TaAu4 [#139], Ti replacing Ta, 1 in every 5 substituted | r2SCAN+D3(BJ) | substitution energy E_sub: -0.75 eV
TaNi5 [Cmmm] | WC | density of electronic states g(E) within roughly 0.4 eV on either side of the Fermi level: 0.899 states/eV per atom
Fe3Ir3Co8 [#65] | DFT (PBEsol) | ΔHf: 0.03 eV/atom
Cs2BiF6(110) surface [#225], thickness t = 9.9 Å | hybrid DFT (HSE06) | density of electronic states g(E) within roughly 0.2 eV on either side of the Fermi level: 0.365 states/eV per atom
barium tungsten oxide [#11], S replacing O (site 2 of 3), 1 in every 16 substituted | DFT (r2SCAN) | substitution energy E_sub: 2.69 eV
Hf2GaAs3 [P-4m2] | DFT (r2SCAN) | lattice parameter along the a axis: 3.669 Å | length of lattice vector c: 8.239 Å
HfZrBi(100) surface [#62], thickness t = 11.2 Å | hybrid DFT (HSE06) | density of electronic states g(E) within roughly 0.2 eV on either side of the Fermi level: 0.671 states/eV per atom
NbVAl6 [#123] | AM05 | density of electronic states g(E) within roughly 0.4 eV on either side of the Fermi level: 0.242 states/eV per atom
Ti2MoS6, two-dimensional (2D) nanosheet | WC (remark: doubtful: the average over energy may be far from the value at the Fermi level itself, and can even change the other way) | density of electronic states g(E) within roughly 0.4 eV on either side of the Fermi level: 0.622 states/eV per atom
HfZrO2 [P321] | DFT (PBEsol) | density of electronic states g(E) within roughly 0.4 eV on either side of the Fermi level: 0.076 states/eV per atom | Voigt–Reuss–Hill shear modulus: 130.0 GPa | Young's modulus (Voigt–Reuss–Hill average): 326.1 GPa | highest zone-center phonon frequency of the computed cell: 550.1 cm⁻¹ | ΔE_mix vs. P-62m ZrO and P-62m HfO: 0.880 meV atom⁻¹ | VRH Poisson's ratio: 0.254
Rb2PdP2 [Cmcm] | hybrid DFT (HSE06) (remark: doubtful: it includes the strain energy of another functional's geometry) | ΔHf: -0.62 eV/atom
vanadium(III) oxyfluoride(001) surface [#92], thickness t = 6.1 Å | hybrid DFT (HSE06) | ionization energy: 5.44 eV
Ni2Cu4Sn7Sb [#6] | DFT (r2SCAN) | density of electronic states g(E) within roughly 0.4 eV on either side of the Fermi level: 0.378 states/eV per atom
Ba3Pt7B2 [#12], Ga replacing B, 1 in every 6 substituted | DFT (PBEsol) | density of electronic states g(E) within roughly 0.4 eV on either side of the Fermi level: 0.296 states/eV per atom
SrMnBi2 [#5], neutral Bi vacancy (8-fold site), supercell size: 32 atoms | HISS | largest atomic spin magnetic moment: 4.518 μB
Mn2FeCo(11-20) surface [#160], thickness t = 4.9 Å | DFT (PBEsol) (remark: doubtful) | mean distance to the closest neighbouring atom: 2.324 Å | height difference between the highest and lowest nuclei in the film: 3.794 Å | minimum interatomic distance: 2.277 Å